According to r2SCAN+D3(BJ), triclinic Be$_{4}$I$_{5}$Br$_{3}$ [P1, No. 1] (-0.5% biaxial strain parallel to (001)) has a longest center-to-vertex distance in the Br coordination polyhedron of 2.195 angstrom and a strain along the (001) plane normal of 0.346 %.
According to PET-OMAD-S (machine-learned potential), hcp Pd [P6$_{3}$/mmc, No. 194] ((10-10) in-plane biaxial strain of +2%, no out-of-plane cell relaxation) has an E$_{strain}$ of 14.01 meV per atom and a mean in-plane normal stress in the tension-positive convention of 7.168 GPa.